Computed values

Task: estimate the r2SCAN+rVV10 result for N,Cl-codoped monoclinic ZrO$_2$ (P21/c) with N on 1.56% and Cl on 1.56% of anion sites (unstrained Zr$_{32}$O$_{62}$NCl supercell).
Answer: effective coordination of Cl atoms 3.2 and average bond distance of Cl to its bonded neighbors 2.519 Å